Computed values

crystal, space group, case, theory, result
Zn2SiO4, I-42d, "neutral Zn vacancy, Zn-rich", r2SCAN, formation energy E_f 7.22 eV
Sr2FeRuO6, #12, "(20-1) surface, terminated by half a plane of Fe over O, from the bulk band edges", r2SCAN+U, IP 4.12 eV